We ran r2SCAN on Zr3NiIr2ZnGa2 (space group Amm2) and found that its ΔEf is -0.80 eV atom⁻¹.
We ran r2SCAN on Y2Au4Al (space group R-3m) and found that its mean Y Bader volume is 15.4 Å³, its mean Au Bader volume is 26.8 Å³ and its mean Al Bader volume is 10.4 Å³.
We ran r2SCAN on V4CoIr3 (space group I4/mmm) and found that its ΔEf is -0.43 eV atom⁻¹.
When CrB-type LuGa is calculated with r2SCAN, the Curie temperature TC is 56 K, the T_ord (mean field) is 61 K, the Weiss constant θ is 61 K and the energy span of the magnon dispersion is 195 meV.
When Y3CuO (space group Cmcm) is calculated with r2SCAN, the size of the O NMR quadrupolar coupling CQ is 0.368 MHz and the max. NQR freq. (O) is 0.102 MHz.
When K2MoO3(SeO3) (space group P21/c) is calculated with r2SCAN, the average Bader charge of K is 0.89 e, the average Bader charge of Mo is 2.74 e, the average Bader charge of Se is 2.03 e and the average Bader charge of O is -1.09 e.
We ran r2SCAN on MgPd5 (space group Cmmm) and found that its elastic stiffness constant C44 is 76.2 GPa, its elastic stiffness constant C55 is 80.8 GPa and its elastic stiffness constant C66 is 78.3 GPa.
We ran r2SCAN on SrFeCoP2 (space group I-4m2) and found that its EFG Vzz (Sr) is -3.77 ×10²¹ V/m², its electric field gradient asymmetry η at the strontium nucleus is 0.00, its size of the Sr NMR quadrupolar coupling CQ is 27.8 MHz, its max. NQR freq. (Sr) is 4.63 MHz, its EFG Vzz (Fe) is -1.31 ×10²¹ V/m² and its electric field gradient asymmetry η at the iron nucleus is 0.00.